rock-salt ScSb (space group Fm-3m) was studied in PBEsol, where its magnetic moment equals 0.00 μB/atom.
Within r2SCAN+U, Ca2LaMn2FeO9 (space group P-3c1) is found to have a magnetic moment of 0.00 μB/atom.
Within r2SCAN+rVV10, GaGeBi2 (space group Pm) is found to have a magnetic moment of 0.00 μB/atom.
Within r2SCAN+rVV10, Al2CO5 (space group P-1) is found to have a magnetic moment of 0.00 μB/atom.